First-principles data

Ni1 P1 S3 [C2/m], temperature: 300
functional: r2SCAN+rVV10
remark: without scattering by spins
lattice thermal conductivity in its best direction at 300 K by the Boltzmann equation in r2SCAN: 13.59 W/(m K)
mean lattice thermal conductivity with one isotope of each element at 300 K by the Boltzmann equation in r2SCAN: 9.44 W/(m K)
lattice thermal conductivity along a at 300 K by the Boltzmann equation in r2SCAN: 13.58 W/(m K)
lattice thermal conductivity along b at 300 K by the Boltzmann equation in r2SCAN: 12.15 W/(m K)
lattice thermal conductivity along c at 300 K by the Boltzmann equation in r2SCAN: 3.19 W/(m K)

Al1 As1 Mg1 Se1 [Pmn21], temperature: 300
functional: r2SCAN+rVV10
lattice thermal conductivity in its best direction at 300 K by the Boltzmann equation in r2SCAN: 27.18 W/(m K)
mean lattice thermal conductivity with one isotope of each element at 300 K by the Boltzmann equation in r2SCAN: 23.40 W/(m K)
share of the heat-carrying phonons' scattering that is by four-phonon collisions at 300 K by the Boltzmann equation in r2SCAN: 12.4 %
free path beyond which half of the heat is carried at 300 K by the Boltzmann equation in r2SCAN: 134.1 nm
lattice thermal conductivity along a at 300 K by the Boltzmann equation in r2SCAN: 27.18 W/(m K)
lattice thermal conductivity along b at 300 K by the Boltzmann equation in r2SCAN: 17.81 W/(m K)

Ir1 K1 O2 [P63/mmc], temperature: 300
functional: DFT-r2SCAN
lattice thermal conductivity in its best direction at 300 K by the Boltzmann equation in r2SCAN: 65.90 W/(m K)
mean lattice thermal conductivity with one isotope of each element at 300 K by the Boltzmann equation in r2SCAN: 48.87 W/(m K)
share of the heat-carrying phonons' scattering that is by four-phonon collisions at 300 K by the Boltzmann equation in r2SCAN: 17.4 %
free path beyond which half of the heat is carried at 300 K by the Boltzmann equation in r2SCAN: 76.0 nm
lattice thermal conductivity along a at 300 K by the Boltzmann equation in r2SCAN: 65.90 W/(m K)
lattice thermal conductivity along b at 300 K by the Boltzmann equation in r2SCAN: 65.90 W/(m K)

S2 Te7 [C2]
functional: r2SCAN+rVV10
lattice thermal conductivity in its best direction at 300 K by the Boltzmann equation in r2SCAN: 1.60 W/(m K)

zincblende AlP [F-43m]
functional: DFT-r2SCAN
lattice thermal conductivity in its best direction at 300 K by the Boltzmann equation in r2SCAN: 106.48 W/(m K)

Be1 N2 Si1 [P-4m2], temperature: 300
functional: DFT-r2SCAN
lattice thermal conductivity in its best direction at 300 K by the Boltzmann equation in r2SCAN: 320.96 W/(m K)
mean lattice thermal conductivity with one isotope of each element at 300 K by the Boltzmann equation in r2SCAN: 293.45 W/(m K)
share of the heat-carrying phonons' scattering that is by four-phonon collisions at 300 K by the Boltzmann equation in r2SCAN: 2.1 %
free path beyond which half of the heat is carried at 300 K by the Boltzmann equation in r2SCAN: 157.5 nm
lattice thermal conductivity along a at 300 K by the Boltzmann equation in r2SCAN: 320.96 W/(m K)
lattice thermal conductivity along b at 300 K by the Boltzmann equation in r2SCAN: 320.96 W/(m K)

kesterite Ag2CdSnS4, temperature: 300
functional: r2SCAN+rVV10
lattice thermal conductivity in its best direction at 300 K by the Boltzmann equation in r2SCAN: 0.50 W/(m K)
mean lattice thermal conductivity with one isotope of each element at 300 K by the Boltzmann equation in r2SCAN: 0.49 W/(m K)
share of the heat-carrying phonons' scattering that is by four-phonon collisions in r2SCAN with dispersion forces at 300 K: 39 %
free path beyond which half of the heat is carried at 300 K by the Boltzmann equation in r2SCAN: 3.9 nm
lattice thermal conductivity along a at 300 K by the Boltzmann equation in r2SCAN: 0.50 W/(m K)
lattice thermal conductivity along b at 300 K by the Boltzmann equation in r2SCAN: 0.50 W/(m K)

ordered Ga0.5Al1.5O3 [Cm], temperature: 300, grain: 20
functional: DFT-r2SCAN
lattice thermal conductivity in its best direction at 300 K by the Boltzmann equation in r2SCAN: 36.39 W/(m K)
mean lattice thermal conductivity with one isotope of each element at 300 K by the Boltzmann equation in r2SCAN: 26.32 W/(m K)
share of the heat-carrying phonons' scattering that is by four-phonon collisions at 300 K by the Boltzmann equation in r2SCAN: 2.9 %
free path beyond which half of the heat is carried at 300 K by the Boltzmann equation in r2SCAN: 68.9 nm
lattice thermal conductivity along a at 300 K by the Boltzmann equation in r2SCAN: 18.54 W/(m K)
lattice thermal conductivity along b at 300 K by the Boltzmann equation in r2SCAN: 36.39 W/(m K)

Cu1 Nb3 O8 [P21/c]
functional: DFT-r2SCAN
lattice thermal conductivity in its best direction at 300 K by the Boltzmann equation in r2SCAN: 2.55 W/(m K)

Br2 Ce1 O1 [P63/mmc]
functional: r2SCAN+rVV10
lattice thermal conductivity in its best direction at 300 K by the Boltzmann equation in r2SCAN: 4.56 W/(m K)

Bi2 Cs4 Sn1 Te2 Zn1 [C2/m]
functional: DFT-r2SCAN
lattice thermal conductivity in its best direction at 300 K by the Boltzmann equation in r2SCAN: 0.65 W/(m K)

zircon-type YAsO4, temperature: 300
functional: DFT-r2SCAN
lattice thermal conductivity in its best direction at 300 K by the Boltzmann equation in r2SCAN: 18.04 W/(m K)
mean lattice thermal conductivity with one isotope of each element at 300 K by the Boltzmann equation in r2SCAN: 13.46 W/(m K)
share of the heat-carrying phonons' scattering that is by four-phonon collisions at 300 K by the Boltzmann equation in r2SCAN: 5.3 %
free path beyond which half of the heat is carried at 300 K by the Boltzmann equation in r2SCAN: 35.6 nm
lattice thermal conductivity along a at 300 K by the Boltzmann equation in r2SCAN: 11.15 W/(m K)
lattice thermal conductivity along b at 300 K by the Boltzmann equation in r2SCAN: 11.15 W/(m K)

As1 B1 Si1 [Imm2], temperature: 300, grain: 20
functional: DFT-r2SCAN
lattice thermal conductivity in its best direction at 300 K by the Boltzmann equation in r2SCAN: 152.79 W/(m K)
mean lattice thermal conductivity with one isotope of each element at 300 K by the Boltzmann equation in r2SCAN: 132.16 W/(m K)
share of the heat-carrying phonons' scattering that is by four-phonon collisions at 300 K by the Boltzmann equation in r2SCAN: 5.0 %
free path beyond which half of the heat is carried at 300 K by the Boltzmann equation in r2SCAN: 302.0 nm
lattice thermal conductivity along a at 300 K by the Boltzmann equation in r2SCAN: 152.79 W/(m K)
lattice thermal conductivity along b at 300 K by the Boltzmann equation in r2SCAN: 115.58 W/(m K)

KTlGa2Te3 [P2/m], temperature: 300
functional: r2SCAN+rVV10
lattice thermal conductivity in its best direction at 300 K by the Boltzmann equation in r2SCAN: 0.43 W/(m K)
mean lattice thermal conductivity with one isotope of each element at 300 K by the Boltzmann equation in r2SCAN: 0.35 W/(m K)
share of the heat-carrying phonons' scattering that is by four-phonon collisions at 300 K by the Boltzmann equation in r2SCAN: 23.9 %
free path beyond which half of the heat is carried at 300 K by the Boltzmann equation in r2SCAN: 5.1 nm
lattice thermal conductivity along a at 300 K by the Boltzmann equation in r2SCAN: 0.41 W/(m K)
lattice thermal conductivity along b at 300 K by the Boltzmann equation in r2SCAN: 0.31 W/(m K)

chalcopyrite Ga0.5Al0.5As, temperature: 300
functional: DFT-r2SCAN
lattice thermal conductivity in its best direction at 300 K by the Boltzmann equation in r2SCAN: 39.82 W/(m K)
mean lattice thermal conductivity with one isotope of each element at 300 K by the Boltzmann equation in r2SCAN: 40.14 W/(m K)
share of the heat-carrying phonons' scattering that is by four-phonon collisions at 300 K by the Boltzmann equation in r2SCAN: 8.7 %
free path beyond which half of the heat is carried at 300 K by the Boltzmann equation in r2SCAN: 394.5 nm
lattice thermal conductivity along a at 300 K by the Boltzmann equation in r2SCAN: 39.82 W/(m K)
lattice thermal conductivity along b at 300 K by the Boltzmann equation in r2SCAN: 39.82 W/(m K)
experimental value: Ga0.5Al0.5As (alloy, F-43m): thermal conductivity 11 W/(m K) (alloy)

Al1 Cd1 Sb1 Te1 [R3m], temperature: 300
functional: DFT-r2SCAN
lattice thermal conductivity in its best direction at 300 K by the Boltzmann equation in r2SCAN: 9.54 W/(m K)
mean lattice thermal conductivity with one isotope of each element at 300 K by the Boltzmann equation in r2SCAN: 8.97 W/(m K)
share of the heat-carrying phonons' scattering that is by four-phonon collisions at 300 K by the Boltzmann equation in r2SCAN: 19.3 %
free path beyond which half of the heat is carried at 300 K by the Boltzmann equation in r2SCAN: 61.3 nm
lattice thermal conductivity along a at 300 K by the Boltzmann equation in r2SCAN: 9.54 W/(m K)
lattice thermal conductivity along b at 300 K by the Boltzmann equation in r2SCAN: 9.54 W/(m K)

Mg2 O3 V1 [P-3m1], temperature: 300
functional: DFT-r2SCAN
remark: without scattering by spins
lattice thermal conductivity in its best direction at 300 K by the Boltzmann equation in r2SCAN: 29.61 W/(m K)
mean lattice thermal conductivity with one isotope of each element at 300 K by the Boltzmann equation in r2SCAN: 30.05 W/(m K)
lattice thermal conductivity along a at 300 K by the Boltzmann equation in r2SCAN: 29.61 W/(m K)
lattice thermal conductivity along b at 300 K by the Boltzmann equation in r2SCAN: 29.61 W/(m K)
lattice thermal conductivity along c at 300 K by the Boltzmann equation in r2SCAN: 24.14 W/(m K)

Cu2 Ge1 Mg1 Te4 [I-42m], temperature: 300
functional: DFT-r2SCAN
lattice thermal conductivity in its best direction at 300 K by the Boltzmann equation in r2SCAN: 6.84 W/(m K)
mean lattice thermal conductivity with one isotope of each element at 300 K by the Boltzmann equation in r2SCAN: 6.53 W/(m K)
share of the heat-carrying phonons' scattering that is by four-phonon collisions at 300 K by the Boltzmann equation in r2SCAN: 16.8 %
free path beyond which half of the heat is carried at 300 K by the Boltzmann equation in r2SCAN: 105.9 nm
lattice thermal conductivity along a at 300 K by the Boltzmann equation in r2SCAN: 6.84 W/(m K)
lattice thermal conductivity along b at 300 K by the Boltzmann equation in r2SCAN: 6.84 W/(m K)

ZnSb2 [P41212], temperature: 300
functional: DFT-r2SCAN
lattice thermal conductivity in its best direction at 300 K by the Boltzmann equation in r2SCAN: 7.09 W/(m K)
mean lattice thermal conductivity with one isotope of each element at 300 K by the Boltzmann equation in r2SCAN: 6.52 W/(m K)
share of the heat-carrying phonons' scattering that is by four-phonon collisions at 300 K by the Boltzmann equation in r2SCAN: 8.5 %
free path beyond which half of the heat is carried at 300 K by the Boltzmann equation in r2SCAN: 186.6 nm
lattice thermal conductivity along a at 300 K by the Boltzmann equation in r2SCAN: 7.09 W/(m K)
lattice thermal conductivity along b at 300 K by the Boltzmann equation in r2SCAN: 7.09 W/(m K)

LiScTi2O6 [R3], temperature: 300
functional: DFT-r2SCAN
lattice thermal conductivity in its best direction at 300 K by the Boltzmann equation in r2SCAN: 5.81 W/(m K)
mean lattice thermal conductivity with one isotope of each element at 300 K by the Boltzmann equation in r2SCAN: 5.54 W/(m K)
share of the heat-carrying phonons' scattering that is by four-phonon collisions at 300 K by the Boltzmann equation in r2SCAN: 8.0 %
free path beyond which half of the heat is carried at 300 K by the Boltzmann equation in r2SCAN: 31.9 nm
lattice thermal conductivity along a at 300 K by the Boltzmann equation in r2SCAN: 5.81 W/(m K)
lattice thermal conductivity along b at 300 K by the Boltzmann equation in r2SCAN: 5.81 W/(m K)

Gd2 Mg1 O6 Si1 [P21/c], temperature: 300
functional: DFT-r2SCAN
remark: without scattering by spins
lattice thermal conductivity in its best direction at 300 K by the Boltzmann equation in r2SCAN: 8.77 W/(m K)
mean lattice thermal conductivity with one isotope of each element at 300 K by the Boltzmann equation in r2SCAN: 8.01 W/(m K)
lattice thermal conductivity along a at 300 K by the Boltzmann equation in r2SCAN: 8.77 W/(m K)
lattice thermal conductivity along b at 300 K by the Boltzmann equation in r2SCAN: 6.71 W/(m K)
lattice thermal conductivity along c at 300 K by the Boltzmann equation in r2SCAN: 8.34 W/(m K)

Be1 Ga1 N1 S1 [Pca21]
functional: DFT-r2SCAN
lattice thermal conductivity in its best direction at 300 K by the Boltzmann equation in r2SCAN: 55.75 W/(m K)

MgCd2As2 [I41/acd], temperature: 300
functional: DFT-r2SCAN
lattice thermal conductivity in its best direction at 300 K by the Boltzmann equation in r2SCAN: 0.79 W/(m K)
mean lattice thermal conductivity with one isotope of each element at 300 K by the Boltzmann equation in r2SCAN: 0.75 W/(m K)
share of the heat-carrying phonons' scattering that is by four-phonon collisions at 300 K by the Boltzmann equation in r2SCAN: 14.4 %
free path beyond which half of the heat is carried at 300 K by the Boltzmann equation in r2SCAN: 43.1 nm
lattice thermal conductivity along a at 300 K by the Boltzmann equation in r2SCAN: 0.79 W/(m K)
lattice thermal conductivity along b at 300 K by the Boltzmann equation in r2SCAN: 0.79 W/(m K)

Al6 Sb4 Te3 [Cc]
functional: r2SCAN+rVV10
lattice thermal conductivity in its best direction at 300 K by the Boltzmann equation in r2SCAN: 8.85 W/(m K)